| Formula | Symmetry | Functional | Electron effective mass m* [m_0] |
|---|---|---|---|
| Sc₄InN₅ | R-3m, rhombohedral | GGA-PBEsol | 0.36 |